Calculated properties

* SrNa₂SiSSe₃ in Cm: r²SCAN hole effective mass mh* harmonically averaged over directions 0.874 mₑ
* NaAg₃ZrSe₄ in P4̄3m: r²SCAN hole effective mass mh* harmonically averaged over directions 0.666 mₑ
* BaVAsO₆ in P312: r²SCAN+D3(BJ) hole effective mass mh* harmonically averaged over directions 2.035 mₑ
* KNaAsH in P3m1: r²SCAN hole effective mass mh* harmonically averaged over directions 0.921 mₑ
* Al4NP3 in Cm: r²SCAN+SOC hole effective mass mh* harmonically averaged over directions 0.388 mₑ
* MgCu₂ZrTe₄ in I4̄2m: GGA-PBEsol hole effective mass mh* harmonically averaged over directions 0.896 mₑ
* LiVCoAl in F4̄3m: r²SCAN hole effective mass mh* harmonically averaged over directions 0.433 mₑ
* Ba₃Br₂Cl₄ in Amm2: LDA (remark: doubtful) hole effective mass mh* harmonically averaged over directions 1.130 mₑ
* NaScCuAgCl6 in R3: BEEF-vdW (remark: doubtful) hole effective mass mh* harmonically averaged over directions 4.638 mₑ
* Rb2SrCd2S4 in C2/m: r²SCAN+D3(BJ) (remark: doubtful) hole effective mass mh* harmonically averaged over directions 1.116 mₑ
* Na2PbCl6 in P-3m1: HISS+SOC (remark: doubtful) hole effective mass mh* harmonically averaged over directions 1.768 mₑ
* BVO4 in I41/amd: r²SCAN hole effective mass mh* harmonically averaged over directions 1.878 mₑ, shear modulus (VRH average) 181.1 GPa, isotropic Young's modulus in the Voigt–Reuss–Hill (VRH) scheme 447.4 GPa, c11 534.7 GPa, c12 59.99 GPa
* K₂NaLiZn₂Te₄ in C222: GGA-PBEsol (remark: doubtful) hole effective mass mh* harmonically averaged over directions 0.585 mₑ
* SrCaMg4P2As2 in Cm: rev-vdW-DF2 hole effective mass mh* harmonically averaged over directions 0.298 mₑ
* Zn2SeTe in Pmn21: GGA-PBEsol (remark: doubtful) hole effective mass mh* harmonically averaged over directions 0.200 mₑ
* BeCdSe₂ in Cm: TASK hole effective mass mh* harmonically averaged over directions 0.441 mₑ